We ran MS-B86bl on orthorhombic barium calcium fluoride (BaCaF4) [Cmcm, #63] and found that its mean electron mass is 0.67 m_e. We ran r2SCAN meta-GGA on AgAlSiO4 [I-4] and found that its mean electron mass is 0.46 m_e. We ran r2SCAN meta-GGA on ScAgSeTe [R-3m] and found that its mean electron mass is 0.80 m_e. We ran rVV10 on monoclinic Pd2Sn2SeS5 [Cm, #8] and found that its mean electron mass is 0.35 m_e. We ran r2SCAN meta-GGA on Mg2CdZn2O5 [I-4m2] and found that its mean electron mass is 0.27 m_e. When tetragonal potassium aluminum hydride (K2AlH5) [P4/mmm, #123] is calculated with HSE12, the mean electron mass is 0.48 m_e. We ran rVV10 on triclinic SiGe3S6Se2 [P1, #1] (remark: doubtful: it relaxed to a cell whose proportions differ from the given one's by over 8%) and found that its mean electron mass is 0.76 m_e. When orthorhombic TiSiO4 (titanium orthosilicate) [Cmmm, #65] is calculated with DFT-LDA, the mean electron mass is 0.82 m_e. We ran r2SCAN meta-GGA on tetragonal Al5PSb4 [I-4, #82] (remark: doubtful) and found that its mean electron mass is 0.35 m_e. We ran DFT-LDA on orthorhombic Ga3AlSbAs3 [Pmm2, #25] (remark: doubtful) and found that its mean electron mass is 0.04 m_e. We ran DFT (PBEsol) on tetragonal PbSi6C7 [I-4m2, #119] and found that its mean electron mass is 0.33 m_e. When trigonal PbZnSeTe [P3m1, #156] is calculated with BLYP, the mean electron mass is 0.27 m_e.